First-principles data

## ordered Mg0.25Hg0.25Zn0.5Te (P3m1)
PBEsol results
volume: 30.8 Å3/atom

## Cs3K2AgSb2 (R-3m), -3% (0001) biaxial strain
HSE06 results
volume: 40.4 Å3/atom

## LiBa2CuO4 (P4/mmm)
HSE06 results
volume: 15.1 Å3/atom

## ordered FrCl0.25Br0.75 (Pm-3m)
vdW-DF2 results
volume: 52.3 Å3/atom

## Mn3Pt (Pm-3m)
HISS results
remark: doubtful
volume: 16.5 Å3/atom

## Cu3Al (P4/mmm)
PBEsol results
volume: 12.0 Å3/atom

## WTa2S5Te (P3m1)
LDA results
volume: 18.6 Å3/atom

## HfIr2Ga (I4/mmm)
PBEsol results
volume: 15.4 Å3/atom